Within r2SCAN+rVV10//rev-vdW-DF2, the loss of one H atom from adsorbed CH$_3$OH to the Rh(111) surface, leaving CH$_2$OH* and H*, at a CO precoverage of 9.9 per nm² (1.01 nm² surface supercell) (remark: not checked against measurements; the slab's lower magnetic state isn't used) is found to have an energy of reaction with all species adsorbed separately of 0.55 eV.
The reaction Si-O + NH3 → Si-NH2 + H-O of one molecule with one Si-O bond in a-SiO$_2$ (1 OH per 6 Si, Si$_{36}$O$_{75}$H$_6$ supercell) (scission of a representative 1.61 Å bond, with 4 O around the attacked silicon and 2 Si subtending 156° at the leaving oxygen) was studied in r2SCAN on r2SCAN+rVV10 geometries (remark: the same calculation in r2SCAN+rVV10 missed its lab check on reaction energies; the glass is a bond-switching model), where its reaction energy relative to the gas-phase molecule and the pristine glass (negative = exothermic) equals 1.31 eV.
Within optB88-vdW//r2SCAN+rVV10, the reaction F* + BuSH → SBu* + HF (BuSH = butanethiol) on amorphous HfO2 with 6.7 F per nm² (1.19 nm² cell) (remark: not checked against measurements; one patch of a glass that a learned potential made; other bonds change too; the slab has a lower form) is found to have a ΔE$_{rxn}$ (separated reactants → adsorbed products) of -0.52 eV, an E(separated products) − E(separated reactants) of 0.62 eV and a byproduct desorption energy, E$_{des}$ of 1.14 eV.
the reaction Ir(CH$_2$CHCH$_2$)* + O* → Ir(CH$_2$CHCH)* + OH* on the Ir(211) surface was studied in r2SCAN+rVV10//rev-vdW-DF2 (remark: this method puts whole depositions too far uphill), where its energy of reaction with all species adsorbed separately equals -0.09 eV.